Relaxed structures from a DFT study of O on C's site at the 30° Shockley partial in C (Fd-3m)

They can include metastable forms and reference structures, such as a clean host or a free molecule. Learned potentials proposed many of the starting structures, and made any amorphous part.

The defect in the dipole's cell (C575O, charge -1, net moment 1 μB), relaxed in r2SCAN:
576
Lattice="13.4648 -12.3769 0.6472 12.7765 12.3769 -0.4994 0 0 10.0687" pbc="T T T"
C 7.856 4.361 -0.157
C 7.854 5.927 -0.173
C 10.811 3.855 -0.054
C 16.622 4.376 -0.072
C 12.254 5.912 -0.051
C 16.611 5.909 -0.084
C 9.325 6.439 -0.107
C 18.056 6.426 -0.127
C 9.337 7.994 -0.09
C 9.4 1.785 -0.021
C 13.773 1.8 0.017
C 10.845 2.312 -0.014
C 15.21 2.318 -0.005
C 15.18 3.858 -0.04
C 12.265 4.37 -0.041
C 13.71 6.422 -0.047
C 13.718 7.962 -0.033
C 10.815 8.494 -0.041
C 15.17 8.469 -0.043
C 10.855 10.038 0.008
C 15.194 10.009 -0.007
C 12.331 10.548 0.033
C 8.114 -0.292 0.135
C 12.392 -0.261 0.089
C 9.505 0.238 0.079
C 13.824 0.256 0.071
C 8.14 -1.855 0.207
C 16.834 -1.789 0.177
C 18.378 -4.353 0.314
C 6.735 -3.945 0.312
C 6.734 -2.457 0.304
C 5.28 -4.433 0.375
C 19.854 -3.811 0.385
C 19.849 -2.222 0.369
C 3.852 -1.861 0.469
C 21.381 -1.737 0.59
C 3.887 -0.282 0.561
C 2.508 0.251 0.624
C 2.631 1.816 0.742
C 25.885 -0.261 0.765
C 21.63 -0.159 0.777
C 24.469 0.27 0.796
O 20.422 0.509 0.754
C 4.131 2.318 0.805
C 4.162 3.866 0.866
C 20.305 1.897 1.017
C 21.704 2.404 0.967
C 21.695 3.916 0.998
C 5.644 4.363 0.98
C 7.119 6.455 1.048
C 8.605 3.847 1.141
C 18.793 4.395 1.11
C 18.784 5.92 1.108
C 6.026 -0.437 1.203
C 7.182 1.747 1.157
C 8.637 2.298 1.189
C 17.382 2.328 1.213
C 13.001 3.855 1.228
C 17.354 3.866 1.175
C 10.068 4.37 1.181
C 14.449 4.369 1.218
C 10.059 5.92 1.17
C 14.437 5.907 1.207
C 11.524 6.429 1.201
C 15.885 6.418 1.187
C 11.536 7.974 1.218
C 15.889 7.952 1.195
C 13 8.481 1.235
C 14.567 -0.257 1.34
C 11.653 0.252 1.337
C 15.994 0.263 1.32
C 11.59 1.796 1.27
C 15.947 1.806 1.256
C 13.033 2.313 1.263
C 13.036 10.024 1.277
C 14.494 10.537 1.279
C 11.756 -10.54 1.38
C 13.211 -10.027 1.385
C 13.242 -8.484 1.429
C 14.703 -7.974 1.447
C 13.231 -3.86 1.444
C 13.195 -2.319 1.411
C 10.285 -1.816 1.42
C 14.636 -1.801 1.405
C 10.224 -0.271 1.363
C 18.697 -0.299 1.379
C 7.346 0.203 1.353
C 10.358 -7.956 1.465
C 10.356 -6.427 1.478
C 14.711 -6.431 1.467
C 11.801 -5.912 1.46
C 16.173 -5.92 1.499
C 11.787 -4.376 1.452
C 16.162 -4.375 1.491
C 8.885 -3.885 1.496
C 17.621 -3.854 1.533
C 8.859 -2.347 1.466
C 17.584 -2.315 1.49
C 19.046 -1.742 1.533
C 19.117 -6.446 1.623
C 7.456 -5.943 1.559
C 7.45 -4.421 1.556
C 6.009 -1.911 1.551
C 20.59 -4.35 1.691
C 4.557 -3.92 1.657
C 4.573 -2.395 1.672
C 22.071 -3.85 1.799
C 4.739 0.213 1.794
C 22.1 -2.294 1.859
C 23.605 -1.808 1.922
C 1.787 -0.271 1.863
C 0.371 0.259 1.898
C 23.719 -0.245 2.04
C 22.314 0.298 2.085
C 4.866 1.767 2.06
C 22.379 1.854 2.193
C 6.385 2.25 2.305
C 6.384 3.828 2.288
C 19.518 3.88 2.336
C 20.962 4.404 2.286
C 7.854 5.927 2.343
C 19.534 2.343 2.351
C 7.857 4.36 2.359
C 16.625 4.374 2.443
C 16.612 5.908 2.431
C 9.324 6.44 2.408
C 18.058 6.424 2.387
C 9.335 7.997 2.426
C 9.391 1.784 2.499
C 13.775 1.8 2.533
C 18.105 1.814 2.466
C 10.842 2.31 2.504
C 15.212 2.317 2.511
C 10.809 3.854 2.463
C 15.182 3.857 2.476
C 12.265 4.369 2.475
C 12.254 5.912 2.465
C 13.711 6.422 2.469
C 13.72 7.963 2.482
C 10.812 8.495 2.476
C 15.175 8.472 2.473
C 10.85 10.039 2.527
C 15.207 10.014 2.507
C 13.916 -10.55 2.63
C 12.399 -0.261 2.606
C 16.697 -0.246 2.616
C 9.466 0.24 2.609
C 13.829 0.256 2.588
C 18.104 0.264 2.578
C 12.325 10.549 2.551
C 11.046 -10.017 2.669
C 15.388 -10.035 2.655
C 11.07 -8.478 2.706
C 15.425 -8.492 2.707
C 12.521 -7.967 2.698
C 12.527 -6.428 2.715
C 13.98 -5.916 2.72
C 9.615 -4.391 2.742
C 13.966 -4.375 2.713
C 11.054 -3.867 2.711
C 15.418 -3.86 2.727
C 11.022 -2.327 2.68
C 15.379 -2.319 2.69
C 8.117 -1.837 2.729
C 12.456 -1.806 2.659
C 16.819 -1.793 2.702
C 8.023 -0.301 2.663
C 16.899 -7.987 2.757
C 8.182 -6.45 2.792
C 16.909 -6.435 2.777
C 9.626 -5.924 2.751
C 18.38 -5.921 2.845
C 18.375 -4.36 2.831
C 6.716 -3.904 2.833
C 6.701 -2.357 2.824
C 5.278 -4.426 2.891
C 19.849 -3.822 2.901
C 19.846 -2.251 2.887
C 3.887 -1.86 2.982
C 21.373 -1.761 3.114
C 3.992 -0.302 3.064
C 2.554 0.246 3.122
C 25.87 -0.261 3.284
C 21.504 -0.217 3.33
C 24.449 0.269 3.321
C 2.643 1.811 3.253
C 4.136 2.311 3.318
C 4.165 3.863 3.38
C 21.665 2.375 3.498
C 21.68 3.899 3.52
C 5.645 4.361 3.496
C 20.227 0.398 3.613
C 20.241 1.853 3.594
C 18.792 4.387 3.628
C 18.785 5.915 3.622
C 7.119 6.453 3.566
C 7.16 1.74 3.684
C 8.63 2.292 3.709
C 17.377 2.329 3.73
C 8.602 3.844 3.659
C 13.001 3.855 3.744
C 17.352 3.865 3.693
C 10.067 4.368 3.698
C 14.448 4.369 3.734
C 10.059 5.918 3.686
C 14.437 5.906 3.723
C 11.525 6.428 3.717
C 15.884 6.417 3.703
C 15.888 7.949 3.713
C 11.537 7.972 3.734
C 18.935 -0.214 3.834
C 11.656 0.252 3.847
C 11.592 1.797 3.785
C 15.944 1.806 3.778
C 13.034 2.314 3.779
C 13.002 8.481 3.75
C 13.038 10.024 3.79
C 14.497 10.537 3.791
C 11.747 -10.542 3.902
C 13.206 -10.027 3.904
C 13.239 -8.485 3.947
C 13.193 -2.32 3.931
C 10.286 -1.817 3.932
C 14.632 -1.802 3.926
C 10.23 -0.27 3.871
C 14.559 -0.257 3.87
C 7.27 0.201 3.937
C 15.98 0.261 3.85
C 10.348 -7.965 3.985
C 14.702 -7.973 3.965
C 10.352 -6.432 3.997
C 14.711 -6.43 3.984
C 11.798 -5.916 3.978
C 16.175 -5.917 4.017
C 11.785 -4.378 3.97
C 16.164 -4.37 4.008
C 8.885 -3.886 4.007
C 13.229 -3.861 3.962
C 17.627 -3.845 4.049
C 8.861 -2.347 3.977
C 17.594 -2.298 4.004
C 19.056 -1.744 4.038
C 19.117 -6.448 4.14
C 7.456 -5.946 4.066
C 7.45 -4.424 4.061
C 20.59 -4.355 4.209
C 4.553 -3.924 4.178
C 4.563 -2.403 4.207
C 5.983 -1.908 4.16
C 22.072 -3.855 4.32
C 22.1 -2.301 4.378
C 23.604 -1.81 4.443
C 1.798 -0.272 4.367
C 4.66 0.219 4.377
C 0.379 0.259 4.402
C 5.971 -0.435 4.524
C 23.713 -0.249 4.572
C 22.288 0.287 4.625
C 4.845 1.776 4.589
C 22.364 1.845 4.712
C 6.378 2.261 4.825
C 6.381 3.83 4.807
C 20.957 4.41 4.806
C 19.522 2.374 4.89
C 19.511 3.898 4.874
C 7.856 4.36 4.877
C 7.855 5.925 4.86
C 16.61 5.908 4.948
C 9.326 6.437 4.925
C 18.056 6.424 4.902
C 9.339 7.99 4.943
C 9.4 1.785 5.013
C 18.109 1.827 4.988
C 10.845 2.312 5.02
C 15.208 2.319 5.029
C 10.811 3.855 4.98
C 15.179 3.858 4.993
C 12.265 4.37 4.992
C 16.621 4.377 4.96
C 12.255 5.911 4.982
C 13.71 6.421 4.986
C 13.719 7.961 4.999
C 10.817 8.491 4.992
C 15.17 8.469 4.99
C 10.858 10.033 5.04
C 15.195 10.009 5.026
C 13.92 -10.55 5.142
C 12.39 -0.261 5.126
C 16.743 -0.245 5.119
C 9.505 0.238 5.113
C 13.82 0.256 5.109
C 18.171 0.281 5.075
C 13.771 1.8 5.051
C 12.334 10.547 5.066
C 11.039 -10.021 5.188
C 15.392 -10.036 5.169
C 11.066 -8.481 5.224
C 15.427 -8.492 5.221
C 12.519 -7.969 5.215
C 12.526 -6.428 5.232
C 13.98 -5.915 5.237
C 13.968 -4.373 5.23
C 11.052 -3.866 5.229
C 15.421 -3.857 5.244
C 11.019 -2.326 5.198
C 15.384 -2.315 5.207
C 8.14 -1.855 5.241
C 12.452 -1.806 5.177
C 16.831 -1.788 5.215
C 8.114 -0.292 5.169
C 16.9 -7.988 5.273
C 8.18 -6.442 5.309
C 16.911 -6.435 5.293
C 9.624 -5.922 5.268
C 9.613 -4.389 5.259
C 18.377 -4.358 5.348
C 6.735 -3.946 5.344
C 6.734 -2.458 5.337
C 18.381 -5.921 5.362
C 5.28 -4.435 5.405
C 19.851 -3.823 5.419
C 19.847 -2.248 5.402
C 3.853 -1.861 5.501
C 21.374 -1.763 5.637
C 3.888 -0.282 5.593
C 2.509 0.251 5.656
C 25.89 -0.263 5.796
C 24.475 0.265 5.829
C 2.633 1.816 5.775
C 4.132 2.318 5.839
C 21.514 -0.213 5.891
C 4.162 3.866 5.9
C 21.67 2.384 6.019
C 21.683 3.908 6.038
C 5.644 4.362 6.014
C 20.229 1.906 6.144
C 18.784 4.417 6.146
C 18.779 5.931 6.142
C 7.12 6.452 6.083
C 6.026 -0.438 6.236
C 7.182 1.747 6.191
C 8.637 2.298 6.224
C 17.37 2.339 6.246
C 8.606 3.847 6.176
C 17.348 3.876 6.21
C 10.068 4.369 6.215
C 10.06 5.918 6.204
C 14.437 5.907 6.241
C 11.525 6.427 6.235
C 15.885 6.42 6.22
C 15.889 7.952 6.228
C 11.59 1.797 6.305
C 15.943 1.81 6.293
C 13.033 2.314 6.297
C 13.001 3.855 6.262
C 14.448 4.37 6.252
C 11.538 7.971 6.252
C 13.002 8.48 6.269
C 13.04 10.022 6.31
C 14.497 10.536 6.312
C 11.757 -10.542 6.414
C 13.212 -10.027 6.418
C 13.195 -2.318 6.447
C 14.636 -1.8 6.441
C 10.223 -0.271 6.398
C 14.567 -0.256 6.379
C 18.886 -0.207 6.362
C 7.345 0.203 6.387
C 11.652 0.252 6.373
C 15.994 0.265 6.356
C 13.242 -8.484 6.462
C 10.351 -7.961 6.501
C 14.704 -7.973 6.481
C 10.353 -6.429 6.513
C 14.713 -6.429 6.501
C 11.8 -5.914 6.494
C 16.176 -5.917 6.534
C 11.786 -4.376 6.487
C 16.165 -4.369 6.525
C 8.884 -3.884 6.53
C 13.231 -3.86 6.479
C 8.859 -2.346 6.5
C 17.595 -2.298 6.521
C 10.284 -1.816 6.455
C 20.218 0.432 6.474
C 7.455 -5.938 6.592
C 7.449 -4.419 6.589
C 17.628 -3.846 6.567
C 6.009 -1.911 6.584
C 19.053 -1.747 6.555
C 19.117 -6.447 6.657
C 20.594 -4.358 6.725
C 4.557 -3.919 6.69
C 4.573 -2.395 6.705
C 22.078 -3.862 6.834
C 4.739 0.213 6.828
C 22.112 -2.315 6.89
C 1.793 -0.271 6.895
C 0.382 0.259 6.929
C 23.618 -1.818 6.952
C 23.752 -0.254 7.066
C 22.365 0.276 7.124
C 4.866 1.766 7.094
C 22.396 1.854 7.22
C 6.385 2.25 7.34
C 6.385 3.827 7.323
C 20.96 4.423 7.321
C 19.509 2.449 7.393
C 19.503 3.937 7.386
C 7.857 4.36 7.394
C 7.855 5.926 7.379
C 9.326 6.437 7.444
C 18.055 6.433 7.423
C 9.391 1.784 7.534
C 18.097 1.847 7.502
C 10.842 2.31 7.539
C 15.21 2.32 7.547
C 10.809 3.855 7.498
C 15.18 3.859 7.512
C 12.265 4.369 7.51
C 16.621 4.38 7.479
C 12.255 5.911 7.5
C 16.61 5.912 7.467
C 13.711 6.422 7.504
C 9.339 7.991 7.462
C 13.721 7.963 7.517
C 10.817 8.49 7.51
C 15.176 8.472 7.508
C 15.208 10.014 7.542
C 12.398 -0.26 7.641
C 16.725 -0.241 7.636
C 9.465 0.241 7.644
C 13.828 0.257 7.623
C 18.124 0.286 7.584
C 13.774 1.801 7.569
C 10.859 10.032 7.558
C 12.333 10.546 7.584
C 13.922 -10.549 7.661
C 11.056 -10.015 7.698
C 15.391 -10.034 7.688
C 11.074 -8.475 7.738
C 15.427 -8.49 7.74
C 12.524 -7.965 7.731
C 12.529 -6.426 7.748
C 13.969 -4.372 7.747
C 11.054 -3.865 7.745
C 11.022 -2.325 7.714
C 15.385 -2.314 7.724
C 12.456 -1.805 7.693
C 16.832 -1.786 7.733
C 8.022 -0.301 7.697
C 16.901 -7.986 7.791
C 8.184 -6.438 7.826
C 16.912 -6.433 7.811
C 9.628 -5.919 7.785
C 13.982 -5.913 7.754
C 9.616 -4.388 7.776
C 15.422 -3.856 7.761
C 8.117 -1.836 7.763
C 18.382 -5.92 7.879
C 5.276 -4.421 7.926
C 18.38 -4.356 7.865
C 6.715 -3.9 7.867
C 19.857 -3.824 7.934
C 6.701 -2.355 7.858
C 19.859 -2.255 7.916
C 3.887 -1.861 8.017
C 21.403 -1.772 8.141
C 3.993 -0.302 8.099
C 2.557 0.246 8.157
C 20.276 0.432 8.23
C 25.89 -0.262 8.314
C 21.603 -0.218 8.344
C 24.483 0.267 8.343
C 2.644 1.812 8.288
C 4.137 2.311 8.352
C 4.165 3.863 8.414
C 21.69 2.397 8.514
C 21.692 3.916 8.548
C 5.645 4.362 8.53
C 20.262 1.907 8.567
C 7.12 6.455 8.601
C 7.16 1.74 8.718
C 8.63 2.292 8.744
C 8.602 3.845 8.694
C 17.351 3.875 8.731
C 10.067 4.368 8.733
C 18.787 4.416 8.667
C 10.059 5.918 8.722
C 18.781 5.932 8.663
C 15.884 6.419 8.739
C 15.887 7.95 8.749
C 18.966 -0.202 8.82
C 11.591 1.797 8.82
C 15.946 1.809 8.813
C 13.034 2.314 8.814
C 17.378 2.336 8.768
C 13.001 3.855 8.779
C 14.448 4.37 8.769
C 14.436 5.907 8.759
C 11.525 6.427 8.753
C 11.538 7.972 8.77
C 13.002 8.481 8.786
C 13.04 10.024 8.826
C 14.498 10.537 8.827
C 11.764 -10.539 8.929
C 13.215 -10.025 8.935
C 10.23 -0.27 8.905
C 14.566 -0.256 8.898
C 11.656 0.252 8.881
C 15.992 0.265 8.875
C 13.244 -8.482 8.979
C 10.357 -7.955 9.016
C 14.705 -7.971 8.998
C 10.356 -6.425 9.029
C 14.714 -6.427 9.018
C 11.801 -5.912 9.012
C 11.787 -4.375 9.004
C 16.168 -4.366 9.042
C 8.886 -3.884 9.041
C 13.231 -3.859 8.996
C 8.861 -2.346 9.011
C 13.195 -2.318 8.964
C 17.603 -2.29 9.036
C 10.286 -1.815 8.966
C 14.636 -1.8 8.958
C 7.269 0.202 8.972
C 7.456 -5.937 9.101
C 16.177 -5.915 9.051
C 7.45 -4.419 9.097
C 17.633 -3.841 9.083
C 19.077 -1.732 9.063
C 19.118 -6.446 9.174
C 20.592 -4.351 9.244
C 4.553 -3.922 9.215
C 4.563 -2.402 9.243
C 5.983 -1.907 9.196
C 22.076 -3.856 9.355
C 22.11 -2.304 9.41
C 1.8 -0.271 9.404
C 4.66 0.219 9.413
C 0.383 0.259 9.438
C 23.616 -1.813 9.47
C 5.971 -0.434 9.56
C 23.748 -0.248 9.577
C 22.359 0.297 9.614
C 4.845 1.776 9.624
C 22.398 1.863 9.725
C 6.381 3.831 9.841
C 20.966 4.418 9.835
C 6.378 2.261 9.86
C 19.543 2.379 9.887
C 19.521 3.903 9.892
C 18.126 1.827 10.022
C 16.749 -0.243 10.136
C 18.199 0.285 10.112
C 13.923 -10.549 10.177
C 11.058 -10.012 10.212
C 15.393 -10.036 10.204
C 12.525 -7.965 10.248
C 11.019 -2.325 10.232
C 15.385 -2.314 10.238
C 12.454 -1.805 10.21
C 11.076 -8.473 10.254
C 15.427 -8.491 10.256
C 16.901 -7.987 10.307
C 8.183 -6.437 10.342
C 12.529 -6.426 10.265
C 16.911 -6.434 10.328
C 9.628 -5.918 10.302
C 13.982 -5.913 10.271
C 9.614 -4.387 10.294
C 13.969 -4.372 10.264
C 11.053 -3.865 10.263
C 15.422 -3.857 10.277
C 18.383 -5.919 10.396
